Simulation summary

PBEsol on HSE06 geometries run on cubic yttrium oxide, germanium-for-yttrium substitution paired with a nitrogen-for-oxygen substitution, charge +3, spin 1/2, on the Y site with 6 O at a mean 2.28 Å, about C1 symmetry, nucleus: Y with 6 O at 2.18 to 2.42 Å, 3.3 Å from the atom with the most spin (remark: the isotropic part lacks core polarization) finished: isotropic ⁸⁹Y hyperfine coupling a = -7.54 MHz, axial ⁸⁹Y hyperfine coupling b (A∥ = a + 2b) = -1.44 MHz